First-principles data

With HSE06 hybrid DFT, we obtain for Ba₄SO₃ (P4̄3m) an excess enthalpy over a mechanical mixture of F4̄3m BaO and F4̄3m BaS of 53.56 meV/atom.